Calculated properties

Formula, System, Method, Remark, Result
ferroelectric o-phase (Pca21) Hf0.5Zr0.5O2 (001) layer between two grounded Ti-terminated TiC (111) contacts, "abrupt monodomain MFM stack, ordered alloy of 8 cation layers, rs-TiC strained to the ferroelectric's lattice, P with respect to cubic fluorite", TASK on r2SCAN+rVV10 geometries, the same calculation in r2SCAN+rVV10 missed its lab check; includes any change in the interface's bonding, ferroelectric modulation of the electron barrier height (polarisation away from minus towards the electrode) 0.61 eV
"MFM capacitor at V = 0 (film: Pca21 Hf0.5Zr0.5O2 (001), both electrodes: Mo (110))", "8 cation planes thick, ordered alloy, bcc Mo strained to fit the film, abrupt single-domain model, polarization counted from cubic fluorite, with Ru in place of the metal of the electrode's first plane at its top interface, at the top electrode", r2SCAN+rVV10, this method missed its lab check; an electrode reconstructed; includes any change in the interface's bonding, ferroelectric modulation of the electron barrier height (polarisation away from minus towards the electrode) -0.71 eV; eff. screening length -0.055 angstrom
Hf(0001)/w-ZnO(0001)/Hf(0001) junction in short circuit, "8 cation planes thick, hcp Hf strained to fit the film, single domain", r2SCAN+rVV10, "this method missed its lab check; an interface reacted; sensitive to the k-mesh; a band edge is near the Fermi level in r2SCAN+rVV10, so carriers may spill into the film; includes any change in the interface's bonding", ferroelectric modulation of the electron barrier height (polarisation away from minus towards the electrode) -0.22 eV; eff. screening length -0.011 angstrom
ferroelectric o-phase (Pca21) Hf0.5Zr0.5O2 (001) layer between two grounded O-terminated RuO2 (100) contacts, "8 cation planes thick, ordered alloy, rutile RuO2 strained to fit the film, abrupt single-domain model, polarization counted from cubic fluorite, with 1 O removed for each outermost cation at its top interface, at the bottom electrode", spin-polarized r2SCAN+rVV10 on geometries relaxed without spin, the same calculation in r2SCAN+rVV10 missed its lab check; an electrode reconstructed; sensitive to spin; includes any change in the interface's bonding, ferroelectric modulation of the electron barrier height (polarisation away from minus towards the electrode) 1.89 eV
polar orthorhombic Hf0.5Zr0.5O2(111) thin film (space group Pca2_1) with rhodium (111) top and bottom electrodes shorted together, "6 cation planes thick, ordered alloy, fcc Rh strained to fit the film, abrupt single-domain model, polarization counted from cubic fluorite, with 1/2 O removed for each outermost cation at its top interface, at the bottom electrode", PBEsol on r2SCAN+rVV10 geometries, the same calculation in r2SCAN+rVV10 missed its lab check; includes any change in the interface's bonding, ferroelectric modulation of the electron barrier height (polarisation away from minus towards the electrode) -0.13 eV
"MFM capacitor at V = 0 (film: Pca21 Hf0.5Zr0.5O2 (001), both electrodes: W (110))", "8 cation planes thick, ordered alloy, bcc W strained to fit the film, abrupt single-domain model, polarization counted from cubic fluorite, with 1 O removed for each outermost cation at its top interface, at the bottom electrode", RPBE on r2SCAN+rVV10 geometries, the same calculation in r2SCAN+rVV10 missed its lab check; includes any change in the interface's bonding, ferroelectric modulation of the electron barrier height (polarisation away from minus towards the electrode) -0.65 eV
short-circuited CoAl/PbZr0.5Ti0.5O3/CoAl (001) heterostructure with Co-terminated CoAl and with PbZr0.5Ti0.5O3 in the tetragonal P4mm phase, "17 cation planes thick, ending in PbO, ordered alloy, CsCl-type CoAl strained to fit the film, abrupt single-domain model", PBEsol on r2SCAN+rVV10 geometries, the same calculation in r2SCAN+rVV10 missed its lab check; sensitive to spin; includes any change in the interface's bonding, ferroelectric modulation of the electron barrier height (polarisation away from minus towards the electrode) 0.75 eV
a shorted capacitor of wurtzite Zn0.67Mg0.33O (0001) between C-ended TiC(111) electrodes, "8 cation planes thick, ordered alloy with zigzag chains of the rarer cation, rock-salt TiC strained to fit the film, single domain", LDA on r2SCAN+rVV10 geometries, the same calculation in r2SCAN+rVV10 missed its lab check; the electrode is strained by up to 6.1%; an electrode reconstructed; an interface reacted; a band edge may be pinned at the Fermi level; includes any change in the interface's bonding, ferroelectric modulation of the electron barrier height (polarisation away from minus towards the electrode) 1.06 eV
metal-ferroelectric-metal stack of (001)-oriented P4mm BaTiO3 and Pt(001) electrodes at zero bias, "17 cation planes thick, ending in BaO, fcc Pt strained to fit the film, abrupt single-domain model, with Pb in place of all the outermost cations at its top interface, at the top electrode", PBEsol with a finer k-mesh on r2SCAN+rVV10 geometries, the same calculation in r2SCAN+rVV10 missed its lab check; includes any change in the interface's bonding, ferroelectric modulation of the electron barrier height (polarisation away from minus towards the electrode) 0.26 eV
"MFM capacitor at V = 0 (film: Pca21 ZrO2 (111), both electrodes: Ru (0001))", "6 cation planes thick, hcp Ru strained to fit the film, abrupt single-domain model, polarization counted from cubic fluorite, with 1/2 F added for each outermost cation at its top interface, at the bottom electrode", PBEsol on r2SCAN+rVV10 geometries, "the same calculation in r2SCAN+rVV10 missed its lab check; rough, as the potential in the film isn't linear; includes any change in the interface's bonding", ferroelectric modulation of the electron barrier height (polarisation away from minus towards the electrode) -0.14 eV
a shorted capacitor of polar (Pca21) Hf0.5Zr0.5O2 (001) between N-ended TiN(111) electrodes, "8 cation planes thick, ordered alloy, rock-salt TiN strained to fit the film, abrupt single-domain model, polarization counted from cubic fluorite, with 1 O added for each outermost cation at its top interface, at the top electrode", LDA on r2SCAN+rVV10 geometries, the same calculation in r2SCAN+rVV10 missed its lab check; an electrode reconstructed; sensitive to spin; includes any change in the interface's bonding, ferroelectric modulation of the electron barrier height (polarisation away from minus towards the electrode) 1.37 eV
ferroelectric o-phase (Pca21) Hf0.5Zr0.5O2 (001) layer between two grounded O-terminated IrO2 (100) contacts, "8 cation planes thick, ordered alloy, rutile IrO2 strained to fit the film, abrupt single-domain model, polarization counted from cubic fluorite, with 1 O added for each outermost cation at its top interface, at the top electrode", PBEsol with a finer k-mesh on r2SCAN+rVV10 geometries, "the same calculation in r2SCAN+rVV10 missed its lab check; carriers spilled into the film in r2SCAN+rVV10, so barriers and fields reflect a pinned band edge, not the interface; includes any change in the interface's bonding", ferroelectric modulation of the electron barrier height (polarisation away from minus towards the electrode) -1.16 eV
a shorted capacitor of wurtzite Al0.67Sc0.33N (0001) on Ti-ended TiN(111) and under W(110), "8 cation planes thick, ordered alloy with zigzag chains of the rarer cation, rock-salt TiN and bcc W strained to fit the film, abrupt single-domain model, at the top electrode", PBEsol with a finer k-mesh on r2SCAN+rVV10 geometries, the same calculation in r2SCAN+rVV10 missed its lab check; the bottom electrode is strained by up to 5.6%; includes any change in the interface's bonding, ferroelectric modulation of the electron barrier height (polarisation away from minus towards the electrode) -0.41 eV
"MFM capacitor at V = 0 (film: Pca21 HfO2 (001), both electrodes: W (110))", "8 cation planes thick, bcc W strained to fit the film, abrupt single-domain model, polarization counted from cubic fluorite, with 1 O removed for each outermost cation at its top interface, at the top electrode", TASK on r2SCAN+rVV10 geometries, the same calculation in r2SCAN+rVV10 missed its lab check; includes any change in the interface's bonding, ferroelectric modulation of the electron barrier height (polarisation away from minus towards the electrode) 1.23 eV
ferroelectric o-phase (Pca21) ZrO2 (001) layer between two grounded Ti-terminated TiC (111) contacts, "8 cation layers thick, TiC (NaCl structure) strained to the film's in-plane lattice, single-domain state, abrupt interfaces, polarization zero at cubic fluorite", RPBE on r2SCAN+rVV10 geometries, the same calculation in r2SCAN+rVV10 missed its lab check; includes any change in the interface's bonding, ferroelectric modulation of the electron barrier height (polarisation away from minus towards the electrode) 0.12 eV
ferroelectric o-phase (Pca21) ZrO2 (001) layer between two grounded Ti-terminated TiN (111) contacts, "8 cation planes thick, rock-salt TiN strained to fit the film, abrupt single-domain model, polarization counted from cubic fluorite, with 1 O added for each outermost cation at its top interface, at the top electrode", PBEsol with a finer k-mesh on r2SCAN+rVV10 geometries, the same calculation in r2SCAN+rVV10 missed its lab check; includes any change in the interface's bonding, ferroelectric modulation of the electron barrier height (polarisation away from minus towards the electrode) 0.11 eV
metal-ferroelectric-metal stack of (001)-oriented P4mm PbTiO3 and Rh(001) electrodes at zero bias, "16 cation planes thick, ending in TiO2 below and PbO above, fcc Rh strained to fit the film, abrupt single-domain model, at the top electrode", RPBE on r2SCAN+rVV10 geometries, "the same calculation in r2SCAN+rVV10 missed its lab check; carriers spilled into the film in r2SCAN+rVV10, so barriers and fields reflect a pinned band edge, not the interface; includes any change in the interface's bonding", ferroelectric modulation of the electron barrier height (polarisation away from minus towards the electrode) 0.05 eV
a shorted capacitor of wurtzite Al0.67Sc0.33N (0001) between Pt(111) electrodes, "8 cation planes thick, ordered alloy with zigzag chains of the rarer cation, fcc Pt strained to fit the film, abrupt single-domain model, with W in place of the metal of the electrode's first plane at its top interface, at the bottom electrode", r2SCAN+rVV10, this method missed its lab check; an electrode reconstructed; includes any change in the interface's bonding, ferroelectric modulation of the electron barrier height (polarisation away from minus towards the electrode) -0.46 eV; eff. screening length -0.018 angstrom
tetragonal P4mm PbZr0.5Ti0.5O3(001) slab between two VN(001) contacts held at the same potential, "17 cation planes thick, ending in (Zr,Ti)O2, ordered alloy, rock-salt VN strained to fit the film, abrupt single-domain model", LDA on r2SCAN+rVV10 geometries, "the same calculation in r2SCAN+rVV10 missed its lab check; sensitive to spin; carriers spilled into the film in r2SCAN+rVV10, so barriers and fields reflect a pinned band edge, not the interface; includes any change in the interface's bonding", ferroelectric modulation of the electron barrier height (polarisation away from minus towards the electrode) 0.63 eV
tetragonal P4mm BaTiO3(001) slab between two VN(001) contacts held at the same potential, "16 cation planes thick, ending in TiO2 below and BaO above, rock-salt VN strained to fit the film, abrupt single-domain model, at the top electrode", PBEsol on r2SCAN+rVV10 geometries, "the same calculation in r2SCAN+rVV10 missed its lab check; carriers spilled into the film in r2SCAN+rVV10, so barriers and fields reflect a pinned band edge, not the interface; includes any change in the interface's bonding", ferroelectric modulation of the electron barrier height (polarisation away from minus towards the electrode) -0.35 eV
metal-ferroelectric-metal stack of (001)-oriented P4mm PbZr0.5Ti0.5O3 and Ni(001) electrodes at zero bias, "17-cation-plane film ending in (Zr,Ti)O2, chemically ordered alloy, fcc Ni lattice-matched to the film, atomically abrupt single-domain model", r2SCAN+rVV10, "this method missed its lab check; carriers spilled into the film in r2SCAN+rVV10, so barriers and fields reflect a pinned band edge, not the interface; includes any change in the interface's bonding", ferroelectric modulation of the electron barrier height (polarisation away from minus towards the electrode) 1.69 eV; eff. screening length 0.109 angstrom
wurtzite Al0.67Sc0.33N(0001) thin-film capacitor with its top and bottom Mo(110) electrodes shorted together, "8 cation planes thick, ordered alloy with zigzag chains of the rarer cation, bcc Mo strained to fit the film, abrupt single-domain model, with Pt in place of the metal of the electrode's first plane at its top interface, at the bottom electrode", LDA on r2SCAN+rVV10 geometries, the same calculation in r2SCAN+rVV10 missed its lab check; an electrode reconstructed; includes any change in the interface's bonding, ferroelectric modulation of the electron barrier height (polarisation away from minus towards the electrode) -0.24 eV
a shorted capacitor of polar (Pca21) Hf0.5Zr0.5O2 (111) between Ru(0001) electrodes, "6 cation planes thick, ordered alloy, hcp Ru strained to fit the film, abrupt single-domain model, polarization counted from cubic fluorite, with Nb in place of the metal of the electrode's first plane at its top interface, at the bottom electrode", PBEsol on r2SCAN+rVV10 geometries, the same calculation in r2SCAN+rVV10 missed its lab check; includes any change in the interface's bonding, ferroelectric modulation of the electron barrier height (polarisation away from minus towards the electrode) -0.22 eV
metal-ferroelectric-metal stack of (001)-oriented P4mm PbZr0.5Ti0.5O3 and Pd(001) electrodes at zero bias, "16 cation planes thick, ending in (Zr,Ti)O2 below and PbO above, ordered alloy, fcc Pd strained to fit the film, single domain, at the top electrode", RPBE on r2SCAN+rVV10 geometries, the same calculation in r2SCAN+rVV10 missed its lab check; sensitive to the k-mesh; sensitive to spin; an interface reacted; includes any change in the interface's bonding, ferroelectric modulation of the electron barrier height (polarisation away from minus towards the electrode) -0.24 eV
shorted capacitor of tetragonal (P4mm) PbTiO3 (001) on SrO-ended SrRuO3(001) and under Pd(001), "17 cation planes thick, ending in TiO2, cubic perovskite SrRuO3 and fcc Pd strained to fit the film, abrupt single-domain model, at the top electrode", TASK on r2SCAN+rVV10 geometries, "the same calculation in r2SCAN+rVV10 missed its lab check; sensitive to spin; a band edge is near the Fermi level in r2SCAN+rVV10, so carriers may spill into the film; carriers spilled into the film in r2SCAN+rVV10, so barriers and fields reflect a pinned band edge, not the interface; includes any change in the interface's bonding", ferroelectric modulation of the electron barrier height (polarisation away from minus towards the electrode) 1.06 eV
"MFM capacitor at V = 0 (film: Pca21 ZrO2 (001), both electrodes: Mo (110))", "8 cation planes thick, bcc Mo strained to fit the film, abrupt single-domain model, polarization counted from cubic fluorite, with 1/2 O added for each outermost cation at its top interface, at the bottom electrode", LDA on r2SCAN+rVV10 geometries, the same calculation in r2SCAN+rVV10 missed its lab check; includes any change in the interface's bonding, ferroelectric modulation of the electron barrier height (polarisation away from minus towards the electrode) -0.06 eV
"shorted Hf0.5Zr0.5O2 FeCAP (Pca21 phase, (001) orientation) with VN(110) on both sides", "8 cation planes thick, ordered alloy, rock-salt VN strained to fit the film, single domain, polarization counted from cubic fluorite", spin-polarized r2SCAN+rVV10 on geometries relaxed without spin, the same calculation in r2SCAN+rVV10 missed its lab check; the electrode is strained by up to 6.4%; an electrode reconstructed; an interface reacted; includes any change in the interface's bonding, ferroelectric modulation of the electron barrier height (polarisation away from minus towards the electrode) 0.16 eV
ferroelectric o-phase (Pca21) Hf0.5Zr0.5O2 (001) layer between two grounded Ta-terminated TaN (111) contacts, "8 cation planes thick, ordered alloy, rock-salt TaN strained to fit the film, abrupt single-domain model, polarization counted from cubic fluorite, with 1/2 O added and 1/2 H added for each outermost cation at its top interface, at the top electrode", RPBE on r2SCAN+rVV10 geometries, the same calculation in r2SCAN+rVV10 missed its lab check; an electrode reconstructed; a band edge may be pinned at the Fermi level; includes any change in the interface's bonding, ferroelectric modulation of the electron barrier height (polarisation away from minus towards the electrode) -0.96 eV
"MFM capacitor at V = 0 (film: Pca21 ZrO2 (111), both electrodes: Re (0001))", "6 cation monolayers, misfit taken up by straining the hcp Re, atomically abrupt interfaces, no domain walls, polarization referred to the cubic fluorite structure", PBEsol with a finer k-mesh on r2SCAN+rVV10 geometries, the same calculation in r2SCAN+rVV10 missed its lab check; includes any change in the interface's bonding, ferroelectric modulation of the electron barrier height (polarisation away from minus towards the electrode) 0.17 eV
"shorted parallel-plate capacitor made of (0001)-oriented WZ Al0.75Y0.25N and (111)-oriented, nitrogen-terminated HfN electrodes", "tFE = 8 cation layers, ordered alloy (minority-cation zigzag chains), B1-HfN strained to match the FE, single domain, abrupt electrode/FE interfaces", r2SCAN+rVV10, this method missed its lab check; an electrode reconstructed; includes any change in the interface's bonding, ferroelectric modulation of the electron barrier height (polarisation away from minus towards the electrode) 0.80 eV; eff. screening length 0.032 angstrom